[an optimally tuned hybrid (PBE-based)] Ag2SiTe4Zn [No. 82]: tuned share of exact exchange at short range = 31.8 %, spread of the Wannier function that it's tuned on = 3.19 Å²
[r²SCAN] pyrite-type MgSe2: electronic permittivity by r2SCAN = 6.48
[r²SCAN+rVV10] SbSe2 (001) surface [No. 12]: semilocal electron affinity = 4.05 eV, semilocal ionisation energy = 4.96 eV
[HSEsol] Mg3PbTe16Zn12 [No. 119]: calculated band gap = 1.07 eV